crystal  case  method  remark  result
reaction CuCl* → Cu* + Cl* on Al-terminated θ-CuAl2(001) precovered with 6.8 CH3 per nm²  1.46 nm² of surface per periodic cell  rev-vdW-DF2  this method puts whole depositions too far uphill; the surface itself rearranges; the layer rearranges into a higher form than its reference, and a lower one may exist; an adsorbed state may be short-lived; an adsorbed atom has sunk below the surface  ΔE_r (each adsorbed species calculated separately) -0.44 eV
reaction [Pt(OH)6]²⁻ + Cl⁻ + H⁺ ⇌ [PtCl(OH)5]²⁻ + H2O in aqueous solution  -  r2SCAN-D4/SMD//B3LYP-D4 with no outer waters and a literature proton hydration energy  not checked against measurements, and ωB97M-V/SMD's mean absolute error on binding constants is 8.1 log units  logarithm of the equilibrium constant (log_10 K) at 25 °C 16.5